DFT results

ZnBe3Se4 (C2) was studied in derived from a search for surface states (r2SCAN+rVV10) (remark: may differ on a face or cut of like energy), where its surface-to-bulk band gap ratio (semilocal DFT) equals 92 %.

Al3Si2As3 (Pmn21) was studied in derived from a search for surface states (r2SCAN), where its surface-to-bulk band gap ratio (semilocal DFT) equals 80 %.

Within derived from a search for surface states (r2SCAN+rVV10), CH3NH3TlGe2Cl6 (P1) is found to have a surface-to-bulk band gap ratio (semilocal DFT) of 99 %.

Within derived from a search for surface states (r2SCAN), BeSi4O9 (C2) (remark: may differ on a face or cut of like energy; a learned potential puts a cut that couldn't be used 0.95 J/m² lower) is found to have a surface-to-bulk band gap ratio (semilocal DFT) of 34 %.

Within derived from a search for surface states (r2SCAN), MgZnBe2Te4 (P21) (remark: may differ on a face or cut of like energy) is found to have a surface-to-bulk band gap ratio (semilocal DFT) of 100 %.

Sc4Sn3O12 (P-1) was studied in derived from a search for surface states (r2SCAN), where its surface-to-bulk band gap ratio (semilocal DFT) equals 91 %.

Within derived from a search for surface states (r2SCAN+rVV10), Mg6ZnAlSbTe7 (Pmn21) (remark: may differ on a face or cut of like energy) is found to have a surface-to-bulk band gap ratio (semilocal DFT) of 100 %.

BaPbS2 (C2/c) was studied in derived from a search for surface states (r2SCAN+rVV10), where its surface-to-bulk band gap ratio (semilocal DFT) equals 98 %.

Within derived from a search for surface states (r2SCAN), pseudowollastonite-type barium germanate (remark: may differ on a face or cut of like energy) is found to have a surface-to-bulk band gap ratio (semilocal DFT) of 81 %.

Be2Ga5P5Se2 (R3m) was studied in derived from a search for surface states (r2SCAN) (remark: may differ on a face or cut of like energy), where its surface-to-bulk band gap ratio (semilocal DFT) equals 73 %.

ZnAl2Te4 (I-4) was studied in derived from a search for surface states (r2SCAN+rVV10) (remark: may differ on a face or cut of like energy), where its surface-to-bulk band gap ratio (semilocal DFT) equals 71 %.

Within derived from a search for surface states (r2SCAN), yttrium arsenate (YAsO4) (P4/nbm) is found to have a surface-to-bulk band gap ratio (semilocal DFT) of 100 %.